Cd<sub>2</sub>SnO<sub>4</sub>, (010) film, around 10 angstroms thick, outermost cadmium swapped out for germanium
functional: SCAN
theoretical band gap: 1.8 eV